L12 Pt₃Ti by PBEsol => net magnetization 0.00 μB/atom
tetragonal Ce₂O₆Th (#139) by r2SCAN => net magnetization 0.00 μB/atom
tetragonal BePt₂ (#139), (1 0 1) slab by PBE => surface formation energy 1.87 J/m^2
hexagonal F₆GeK₂ (#186) by r2SCAN => net magnetization 0.00 μB/atom
GaSe with 30% InSe, doped with 10^16.25 cm⁻³ Cd, grown at 460 °C with anion share 1 by HSE06 defect energies with PBEsol spin-orbit shift => acceptor ionisation energy 0.221 eV
orthorhombic BH₆NNa₂ (#51) by r2SCAN => net magnetization 0.00 μB/atom
orthorhombic MgNaO₄V (#62) by NEVPT2 => position of the ³T_2(³F) band of Ni²⁺ 0.84 eV, d–d excitation energy to the ³T_1(F) state of nickel(II) 1.54 eV, energy of the ³T_1(³P) absorption band of Ni²⁺ 3.20 eV
orthorhombic AcNiSi₂ (#63) by r2SCAN => crystal density 7.32 g/cm^3, energy above the convex hull of competing phases -2 meV per atom, E_coh 5.08 eV per atom, DOS(EF) 0.44 per eV per atom
Si: silicon with 2 O added, structure 8aab91 by our DFT code (PBEsol) => net change in energy since the start -0.69 eV
monoclinic AsFeP₃ (#15) by r²SCAN+rVV10 => volume 14.8 Å³/atom
tetragonal InNi₆Sb (#123), interstitial H by r2SCAN => binding energy for single-H insertion 0.47 eV, effective volume of one added hydrogen atom 1.6 Å^3, change in total cell magnetisation on addition of one hydrogen atom -0.53 μB
Hf5CuSn3 (P63/mcm) by r2SCAN => net magnetization 0.00 μB/atom
GaAs with Be impurities at 10^17.4 cm⁻³, grown at 600 °C under conditions corresponding to 0.5 on a scale from anion-poor (0) to anion-rich (1) by our DFT code (r²SCAN) (remark: in holes, at the solubility limit) => common logarithm of the doping limit per cubic centimetre 20.37
wurtsalt N₂ZnZr by r²SCAN+D4 => net magnetization 0.00 μB/atom
orthorhombic CaNaO₄V (#63) by r2SCAN => crystal density 3.05 g/cm^3, energy above the convex hull of competing phases 13 meV per atom, E_coh 5.59 eV per atom
10 µm thick 3C-C layer with a doping concentration of 2 × 10¹⁵ cm⁻³ by VASP (PBE) (remark: an upper limit) => log10 of the tunneling current at the breakdown voltage -20 A/cm²